First-principles data

Crystal	Symmetry	Functional	Remark	Calculated onset–gap separation (E_onset − E_gap) [eV]	Photon energy at which the direct absorption coefficient reaches 10 μm⁻¹ [eV]	Direct contribution to the absorption coefficient at 589 nm [per μm]	Photovoltaic efficiency limit of a 0.5 μm film from direct optical transitions [%]
SrCu2SiS4	I222	r2SCAN shifted to the HSE06 gap	-	0.90	3.41	0.35	10.9
thallium praseodymium telluride TlPrTe₂	R-3m	r2SCAN+rVV10 shifted to the HSE06 gap	4f levels left out	1.23	2.74	0.097	6.4
Cs₂NbBr₄F₂	C2/m	r2SCAN+rVV10 shifted to the HSE06 gap	-	0.50	3.15	0.00	1.4
bismuth indium telluride Bi₃InTe₆	Cmc2₁	r2SCAN+rVV10 shifted to the HSE06 gap	-	0.23	1.31	66	20.1
Rb₂K₂OAt₂	I4/mmm	r2SCAN+rVV10 shifted to the HSE06 gap	-	0.20	4.60	0.50	15.5
C₁₈H₁₂Br₅Fe₂N₆S₆	R3	r2SCAN+rVV10 shifted to the HSE06 gap	-	0.00	3.94	0.00	5.6
Rb₂PtPo₂	Immm	r2SCAN+rVV10 shifted to the HSE06 gap	-	0.92	2.20	2.2	10.4
copper indium tungsten oxide CuInW₂O₈	C2/c	r2SCAN shifted to the HSE06 gap	-	0.06	1.82	13	27.0